Computed values

Within PBE+D3(BJ), a neutral Pt interstitial in PtS2 (P-3m1) (27-atom cell) is found to have a max. displacement of host atoms of 0.367 Å. Within GGA-PBEsol, the neutral gallium self-interstitial (Ga_i) in Y3Sc4GaN8 (Pmmm, #47) (32 atoms per supercell) is found to have a max. displacement of host atoms of 1.033 Å. Within GGA-PBEsol, a neutral oxygen monovacancy (V_O) (3-fold site) in ordered Sn0.5Si0.5O2 (Cmmm, #65) (24 atoms per supercell) is found to have a max. displacement of host atoms of 0.235 Å. The neutral sulfur self-interstitial (S_i) in Pb2SnS2Te (P3m1, #156) (24 atoms per supercell) was studied in GGA-PBE, where its max. displacement of host atoms equals 0.952 Å. Within DFT-LDA, a neutral lithium interstitial defect (Li_i) in ordered Ga0.5Al1.5O3 (R3, #146) (40 atoms per supercell) is found to have a max. displacement of host atoms of 0.300 Å. A neutral oxygen monovacancy (V_O) (next to 1 Ge) in Hf2GeSiO8 (I-4, #82) (24 atoms per supercell) was studied in GGA-PBE, where its max. displacement of host atoms equals 0.345 Å. Within GGA-PBE, a neutral copper interstitial defect (Cu_i) in HgCdSeTe (Pmm2, #25) (32 atoms per supercell) is found to have a max. displacement of host atoms of 0.234 Å. Within GGA-PBE, a neutral lithium interstitial defect (Li_i) in TiO2 (Pnma, #62) (24 atoms per supercell) is found to have a max. displacement of host atoms of 0.342 Å. A neutral hydrogen interstitial defect (H_i) in Se (P3121, #152) (27 atoms per supercell) was studied in GGA-PBEsol, where its max. displacement of host atoms equals 0.327 Å. Within GGA-PBE, a neutral O vacancy in BeZnO2 (I-42d) (32-atom cell) is found to have a max. displacement of host atoms of 0.329 Å. The neutral phosphorus self-interstitial (P_i) in Ga2AlP2Sb (Imm2, #44) (biaxial ε_∥ = -2.25% on (001) ≡ {001}_tet, 30 atoms/cell) was studied in GGA-PBEsol, where its max. displacement of host atoms equals 1.024 Å. Within GGA-PBE, a neutral O interstitial in CaGa2GeTe (P63mc) (30-atom cell) is found to have a max. displacement of host atoms of 0.455 Å.